DFT results

- dried amorphous SiO2, with strained, exposed Si and 1.4 free OH per nm², C atom (bonded to 2 H, C and S) of intact adsorbed HexSH, coverage 0.69 per nm²: PBEsol ΔSCF on r2SCAN+rVV10 geometries (remark: its lab check passed, but had no case like this; one small patch, and a learned potential made the glass; the surface is metastable, as it has a lower form) EB(C 1s) (adsorbate-free surface E_vac = 0, calibrated to one experimental line) 292.11 eV